{"compound": "monoclinic bismuth indium telluride Bi3InTe6", "space_group": "P2/m", "system": "element: In", "method": "r2SCAN, initial state alone", "mean In 3d5/2 core-electron binding energy (CEBE) neglecting final-state effects [eV]": 444.59, "range of initial-state In 3d5/2 binding energies across sites [eV]": 1.01}